Simulation summary

Within a fit to the RPA's screening (on r2SCAN's bands), β-InSe is found to have an inverse range of the screening of 1.16 Å⁻¹.